formula, space group, case, method, remark, result
Sc-Ni-Ag-Bi compound ScNiAg3Bi3, P3m1, -, r2SCAN+rVV10, -, ρ 9.65 g/cm³; E_hull (compound itself excluded from the hull) 46 meV atom⁻¹; E_coh 3.51 eV atom⁻¹; DOS at E_F 0.20 per eV per atom
Zn3PtPdIrCoCr, P-4m2, -, r²SCAN, -, net magnetization 0.0 μB per atom
Ca11La3Sm2O14, P4mm, compare: mixture, LDA, 4f levels left out, DFT-LDA atomic volume 14.71 Å^3/atom; E_form calculated within the LDA -3.056 eV atom⁻¹
Zr3Ca5Ge7TeO28, P2/m, -, r²SCAN, -, ΔE_f -2.6 eV atom⁻¹
Mg-Ta-Mn compound MgTa2Mn, C2/m, -, r²SCAN, -, net magnetization 0.0 μB per atom
barium lanthanum vanadium arsenide (BaLaV4As4), P4/mmm, -, r²SCAN, -, net magnetization 0.0 μB per atom
BeCN2, Cmc21, (110) slab, r²SCAN, -, E_vac − E_VBM 5.9 eV
Sb2Si3S6, P-1, -, "an optimally tuned hybrid (PBE-based, with a spin-orbit correction)", -, theoretical band gap indirectness (E_dir − E_g) from the optimally tuned hybrid 0.15 eV